Calculated properties

ωB97M(2) with measured sublimation enthalpies gives the reaction MoCp(CO)2(NO)(g) → Mo(s) + 3/2 C2H2(g) + HCN(g) + 3 CO(g) + 1/2 H2(g) (remark: the same calculation in ωB97M-V missed its lab check) a heat of reaction at 298 K (ΔH) of 4.21 eV.
ωB97M-V with measured sublimation enthalpies gives the reaction of Ru(PF3)5 gas with 15 HCOOH gas to form solid ruthenium, 15 CO2(g), 5 PH3(g) and 15 HF(g) (remark: this method missed its lab check) a heat of reaction at 298 K (ΔH) of 8.45 eV.
CCSD(T) with measured sublimation enthalpies predicts that the reaction Rh(EtCp)(CO)2(g) + 7 O2(g) → Rh(s) + 7 CO2(g) + 2 CO(g) + 9/2 H2(g) has a heat of reaction at 298 K (ΔH) of -28.72 eV.
ωB97M(2) with measured sublimation enthalpies gives the reaction Ir(C2H4)2Cp(g) + 125/12 O2(g) → Ir(s) + 9 CO2(g) + 11/3 H2(g) + 17/6 H2O(g) (remark: the same calculation in ωB97M-V missed its lab check) a heat of reaction at 298 K (ΔH) of -44.64 eV.